DFT results

crystal; space group; system; theory; remark; result; expt.
rock-salt CsF; No. 225; (001)-plane biaxial strain: +3%; GGA-PBEsol; -; "lowest ω_opt(Γ) (< 0 if imaginary) 80.63 cm⁻¹; ⟨ε∞⟩ 2.358; static refractive index n(0) averaged over directions 1.536; Δn (ne − no) 0.014"; unstrained CsF (Fm-3m): electronic permittivity = 2.16, refractive index = 1.478 (291 K)
TaMoRuCo; No. 47; -; PET-OMat-S (machine-learned potential); -; lowest ω_opt(Γ) (< 0 if imaginary) 69.17 cm⁻¹; -
GeTaCSn; No. 25; -; PET-OMat-S (machine-learned potential); doubtful: it relaxed to a cell whose proportions differ from the given one's by over 8%; lowest ω_opt(Γ) (< 0 if imaginary) 34.04 cm⁻¹; -
LiScS2; No. 166; (0001)-plane biaxial strain: -1%; PBE+D3(BJ)-ATM; -; lowest ω_opt(Γ) (< 0 if imaginary) 203.4 cm⁻¹; -
double perovskite Ba2ScNbO6; -; -; GGA-PBE; -; lowest ω_opt(Γ) (< 0 if imaginary) 102.8 cm⁻¹; -
ordered CuBr0.5I0.5; No. 160; -; GGA-PBEsol; -; lowest ω_opt(Γ) (< 0 if imaginary) 33.32 cm⁻¹; -
alpha-W2C; No. 164; (0001)-plane biaxial strain: +1.6%; MACE-MPA-0 (machine-learned potential); -; lowest ω_opt(Γ) (< 0 if imaginary) 75.57 cm⁻¹; -
ordered Hf0.5Ti0.5Ge; No. 51; -; LDA; -; lowest ω_opt(Γ) (< 0 if imaginary) 38.75 cm⁻¹; -
Ta2CuAl; Pmmm; -; GGA-PBE; -; lowest ω_opt(Γ) (< 0 if imaginary) 73.68 cm⁻¹; -
CoSe; No. 194; uniaxially strained by -3.6% along [0001]; LDA; -; lowest ω_opt(Γ) (< 0 if imaginary) 68.19 cm⁻¹; -
hexagonal-diamond Ge; P63/mmc; -1% biaxial strain in the (0001) plane; GGA-PBE; -; lowest ω_opt(Γ) (< 0 if imaginary) 51.15 cm⁻¹; -
2H-SnS2; No. 164; -; vdW-DF-cx; -; lowest ω_opt(Γ) (< 0 if imaginary) 198.7 cm⁻¹; -
hcp Ag; -; -3% (0001) biaxial strain, out-of-plane dimension fixed; LDA; -; lowest ω_opt(Γ) (< 0 if imaginary) 76.66 cm⁻¹; -
KHgCl3; No. 221; -; SevenNet-l3i5 (machine-learned potential); -; lowest ω_opt(Γ) (< 0 if imaginary) -41.19 cm⁻¹; -
W3Mn; No. 166; -; PET-OMat-S (machine-learned potential); -; lowest ω_opt(Γ) (< 0 if imaginary) 88.32 cm⁻¹; -
Zr3Ti4N7; No. 71; -; PET-OMat-S (machine-learned potential); -; lowest ω_opt(Γ) (< 0 if imaginary) 108.5 cm⁻¹; -